{"formula": "interstitially incorporated Mo in amorphous HfSiO4", "case": "charge +4, mean over cells' lowest sites", "xc": "DFT (r2SCAN)", "remark": "a learned potential made the glass", "Bader charge of Mo [e]": 2.28, "M_tot [μB]": 2}
{"formula": "ruthenium (Ru)", "sg": "P63/mmc", "case": "in shear on (10-10) along [0001], other stresses relaxed", "xc": "RPBE", "shear stress (true) at 14% applied shear strain [GPa]": 16.9, "shear stress (true) at 14.9% applied shear strain [GPa]": 16.3, "shear stress (true) at 15.8% applied shear strain [GPa]": 14.9, "shear stress (true) at 17.5% applied shear strain [GPa]": 9.31}
{"formula": "amorphous InGaZnO4", "case": "Zn atom (neighbours O at 1.94, 1.95, 1.97 and 2.05 Å; nearest metal Ga at 3.07 Å; 2.74 Å from the defect) at interstitial H (charge 0; as H on metal; nearest metals Zn at 1.8 Å, Zn at 2.7 Å, Ga at 3.0 Å, Ga at 3.3 Å and Ga at 3.3 Å)", "xc": "HSE06 on r²SCAN geometries", "remark": "a learned potential made the glass; the isotropic part lacks core polarization; this form is never the stable one in HSE06", "⁶⁷Zn isotropic hyperfine parameter A_iso [MHz]": -5.1, "smallest-magnitude principal value of the ⁶⁷Zn hyperfine tensor [MHz]": -4.7, "principal ⁶⁷Zn HFCC (middle in magnitude) [MHz]": -5.3, "largest-magnitude principal value of the ⁶⁷Zn hyperfine tensor [MHz]": -5.3}
{"formula": "zinc-blende boron phosphide", "case": "point defect N_i, with the pure elements as reservoirs", "xc": "rev-vdW-DF2 with HSE06 band edges", "remark": "a lower state may be missing; not checked against measurements", "defect formation energy E^f for a mid-gap Fermi level [eV]": 3.63, "stable charge state q at midgap E_F [e]": 1}
{"formula": "alpha-AlF3(11-20)", "case": "reaction Al(Me2amd)2* + F* → Al vacancy + AlF(Me2amd)2(g) (Me2amd = N,N'-dimethylacetamidinate) at a top Al atom (originally bonded to 5 F), 1.39 nm² cell", "xc": "RPBE//r²SCAN+rVV10", "remark": "not checked against measurements", "E_des of the etch product [eV]": 1.56}
{"formula": "NaCl-type Zn0.67Mg0.33O with sodium substituting for 4.17% of the cations and charge-balancing vacancies at 2.08% of the oxygen positions", "case": "stress-free, one quasi-random Zn30Mg16Na2O47 cell", "xc": "r²SCAN+rVV10", "average effective coordination number of Zn": 5.7, "mean bond length of zinc atoms [Å]": 2.114, "average effective coordination number of Mg": 6.0, "mean bond length of magnesium atoms [Å]": 2.104, "average effective coordination number of Na": 6.0, "mean bond length of sodium atoms [Å]": 2.241}
{"formula": "β-Si3N4(0001) with 6.0 NH2 and 6.0 NH per nm²", "case": "etch step (*N)2(*NH)Si(OCH3) + H2O(g) → (*N)2Si(OCH3)(OH)···*NH2 (H2O adding across the Si-N back bond (to *NH)), 1.50 nm² cell", "xc": "rev-vdW-DF2//r²SCAN+rVV10", "remark": "not checked against measurements", "energy of adsorption before reaction (negative = favourable) [eV]": -0.48, "E_rxn (product minus isolated reactants) [eV]": 0.81}
{"formula": "reaction Mo(acac)3(g) + 18 N2O(g) → Mo(s) + 9 CO2(g) + 6 CO(g) + 21/2 H2(g) + 18 N2(g)", "case": "acac: acetylacetonate", "xc": "r²SCAN+rVV10//rev-vdW-DF2", "remark": "this method missed its lab check, putting depositions too far uphill", "reaction energy without zero-point or thermal corrections [eV]": -29.95, "free energy change of the reaction at 200 °C, 1 bar of each gas [eV]": -49.64, "free energy change of the reaction at 300 °C, 1 bar of each gas [eV]": -53.07, "free energy change of the reaction at 400 °C, 1 bar of each gas [eV]": -56.55}